{"formula": "Sn2PbSiO8", "sg": "P2", "xc": "r²SCAN+rVV10", "electron effective mass m* [mₑ]": 0.21}